HSE06 hybrid DFT run on SrZnS2 (Pnma) finished: theoretical smallest valence-to-conduction band separation at the same k-point = 3.73 eV, bandgap calculated with spin–orbit coupling (SOC) = 3.72 eV
GW (G0W0@r²SCAN) run on orthorhombic calcium zirconium oxide finished: theoretical smallest valence-to-conduction band separation at the same k-point = 6.27 eV, QP weight at the VBM = 0.77, renormalisation factor Z at the conduction-band minimum = 0.82, bandgap calculated with spin–orbit coupling (SOC) = 6.26 eV, theoretical spin-orbit-corrected direct band-gap energy = 6.26 eV